{"compound": "MgSiN2(010)/AlN(11-20) stack", "method": "r2SCAN+rVV10", "work of separation [J/m²]": 4.80, "shortest distance across [Å]": 1.79, "interface dipole [eV]": -0.42}